DFT results

r2SCAN meta-GGA run on YTa2Ni9 (R-3m) finished: N(E) within ~0.4 eV of EF = 0.986 states/eV per atom
r2SCAN meta-GGA run on Nb2Au (P4/nmm), (100) surface, 8.4 Å film finished: surface energy σ = 2.18 J/m^2
GGA-PBEsol run on strontium iridium germanide SrIrGe3 (I4mm), (100)-oriented surface, 13.3 Å slab finished: N(E) within ~0.2 eV of EF = 0.438 states/eV per atom
rev-vdW-DF2 run on TiWSi2C4 (P3m1), (11-20)-oriented surface, 4.7 Å slab finished: WF = 4.62 eV
HISS run on RhGeTe (Pbca), (001)-oriented surface, 11.5 Å slab finished: ionization potential = 5.71 eV
SevenNet-0+D3(BJ) (machine-learned potential) run on molybdenum zinc nitride Mo3Zn2N (P4132) finished: bulk modulus K = 282 GPa
r2SCAN meta-GGA run on SrAu2Cu (R-3m), (10-10) surface, 5.1 Å film (remark: doubtful) finished: N(E) within ~0.2 eV of EF = 0.362 states/eV per atom
GGA-PBEsol run on Cr2Ti2WC5 (R-3m), V substituting for W, 1 in 4 finished: substitution energy E_sub = -1.16 eV
r2SCAN meta-GGA run on yttrium platinum aluminum germanide Y3PtAl3Ge2 (P-62m), neutral germanium vacancy, supercell size: 27 atoms finished: mean radial shift ⟨Δr⟩ of the defect's first neighbours (negative if inward) = -0.048 Å, largest displacement of a host atom = 0.098 Å
GGA-PBEsol run on cadmium telluride CdTe, tin on the cadmium site, on 1 of 16 sublattice sites finished: substitution energy E_sub = 1.15 eV
DFT-LDA run on magnesium vanadium oxide Mg2VO4 (Fd-3m), rhenium on the magnesium site, on 1 of 8 sublattice sites (remark: doubtful) finished: N(E) within ~0.4 eV of EF = 0.401 states/eV per atom, DOS spin polarization near EF = 72.12 %, total spin moment ms of the cell = 3.014 Bohr magnetons, largest local spin magnetic moment μ_spin = 0.929 Bohr magnetons
MS-B86bl run on scandium iridium germanide Sc4Ir7Ge6 (Im-3m), gallium on the germanium site, on 1 of 12 sublattice sites (remark: doubtful: it includes the strain energy of another functional's geometry) finished: substitution energy E_sub = 0.25 eV
r²SCAN+rVV10 run on intermetallic Ti3Co (Cmcm), neutral oxygen interstitial, supercell size: 24 atoms finished: N(E) within ~0.4 eV of EF = 1.063 states/eV per atom
r²SCAN+D3(BJ)-ATM run on intermetallic Ba2SrAg (R3m), (11-20)-oriented surface, 6.8 Å slab finished: N(E) within ~0.2 eV of EF = 1.380 states/eV per atom
PET-OMat-S (machine-learned potential) run on intermetallic PdIn (P6/mmm), cadmium on the indium site (site 2 of 2), on 1 of 18 sublattice sites finished: substitution energy E_sub = 0.38 eV
HSE06 hybrid DFT run on indium aluminum arsenide In2AlAs3 (C2221), (110)-oriented surface, 11.3 Å slab finished: calculated minimum direct energy gap = 1.534 eV